DFT results

Calculations on n-type conduction in Rh3InPbS2 (space group R-3m) with HSE06+SOC yield a Seebeck coefficient S at T = 300 K and doping concentration 1e+18 cm⁻³ of -18 μV K⁻¹, a Seebeck coefficient S at T = 300 K and doping concentration 1e+19 cm⁻³ of -18 μV K⁻¹, a Seebeck coefficient S at T = 300 K and doping concentration 1e+20 cm⁻³ of -18 μV K⁻¹ and a Seebeck coefficient S at T = 300 K and doping concentration 1e+21 cm⁻³ of -17 μV K⁻¹.

With HSE06+SOC, we obtain for electrons in AgCd2GaSe4 (space group Pm) a Seebeck coefficient S at T = 300 K and doping concentration 1e+18 cm⁻³ of -53 μV K⁻¹, a Seebeck coefficient S at T = 300 K and doping concentration 1e+19 cm⁻³ of -97 μV K⁻¹ and a Seebeck coefficient S at T = 300 K and doping concentration 1e+20 cm⁻³ of -21 μV K⁻¹.

Calculations on n-type conduction in HgInPSe (space group R3m) with r²SCAN+SOC (remark: The undoped crystal's own electrons and holes change the coefficient by 10 μV/K or more up to 10¹⁸ per cm³ at 600 K and up to 10¹⁸ at 900 K, and the second set's often at heavier doping and lower temperature too. Those values hang on the gap, and on giving electrons and holes the same relaxation time. r2SCAN usually makes a gap too narrow. HSE06 gives these bands a gap of 0.55 eV) yield a Seebeck coefficient S at T = 300 K and doping concentration 1e+18 cm⁻³ of -111 μV K⁻¹ and a Seebeck coefficient S at T = 300 K and doping concentration 1e+19 cm⁻³ of -41 μV K⁻¹.

Calculations on free holes in BiTiNbO6 (space group P1) with r²SCAN+SOC yield a Seebeck coefficient S at T = 300 K and doping concentration 1e+18 cm⁻³ of 680 μV K⁻¹, a Seebeck coefficient S at T = 300 K and doping concentration 1e+19 cm⁻³ of 482 μV K⁻¹, a Seebeck coefficient S at T = 300 K and doping concentration 1e+20 cm⁻³ of 285 μV K⁻¹ and a Seebeck coefficient S at T = 300 K and doping concentration 1e+21 cm⁻³ of 99 μV K⁻¹.

With r²SCAN+SOC, we obtain for n-type conduction in ordered Cd0.75Zn0.25O (space group Cmmm) (remark: The undoped crystal's own electrons and holes change the coefficient by 10 μV/K or more up to 10¹⁸ per cm³ at 300 K, up to 10¹⁹ at 600 K and up to 10¹⁹ at 900 K, and the second set's often at heavier doping and lower temperature too. Those values hang on the gap, and on giving electrons and holes the same relaxation time. r2SCAN usually makes a gap too narrow. HSE06 gives these bands a gap of 0.92 eV) a Seebeck coefficient S at T = 300 K and doping concentration 1e+18 cm⁻³ of -140 μV K⁻¹, a Seebeck coefficient S at T = 300 K and doping concentration 1e+19 cm⁻³ of -103 μV K⁻¹ and a Seebeck coefficient S at T = 300 K and doping concentration 1e+20 cm⁻³ of -27 μV K⁻¹.

With HSE06+SOC, we obtain for n-type conduction in CaBi2ZrO6 (space group R3) a Seebeck coefficient S at T = 300 K and doping concentration 1e+18 cm⁻³ of -573 μV K⁻¹, a Seebeck coefficient S at T = 300 K and doping concentration 1e+19 cm⁻³ of -376 μV K⁻¹, a Seebeck coefficient S at T = 300 K and doping concentration 1e+20 cm⁻³ of -186 μV K⁻¹ and a Seebeck coefficient S at T = 300 K and doping concentration 1e+21 cm⁻³ of -50 μV K⁻¹.

Calculations on n-type conduction in GdFeO3-type BiRhO3 with r²SCAN+SOC (remark: The undoped crystal's own electrons and holes change the coefficient by 10 μV/K or more up to 10¹⁹ per cm³ at 600 K and up to 10²⁰ at 900 K, and the second set's often at heavier doping and lower temperature too. Those values hang on the gap, and on giving electrons and holes the same relaxation time. r2SCAN usually makes a gap too narrow. HSE06 gives these bands a gap of 1.65 eV) yield a Seebeck coefficient S at T = 300 K and doping concentration 1e+18 cm⁻³ of -640 μV K⁻¹, a Seebeck coefficient S at T = 300 K and doping concentration 1e+19 cm⁻³ of -442 μV K⁻¹, a Seebeck coefficient S at T = 300 K and doping concentration 1e+20 cm⁻³ of -246 μV K⁻¹ and a Seebeck coefficient S at T = 300 K and doping concentration 1e+21 cm⁻³ of -84 μV K⁻¹.

Calculations on free holes in indium(II) telluride (InTe) (space group R3m) with HSE06+SOC yield a Seebeck coefficient S at T = 300 K and doping concentration 1e+18 cm⁻³ of 344 μV K⁻¹, a Seebeck coefficient S at T = 300 K and doping concentration 1e+19 cm⁻³ of 164 μV K⁻¹ and a Seebeck coefficient S at T = 300 K and doping concentration 1e+20 cm⁻³ of 52 μV K⁻¹.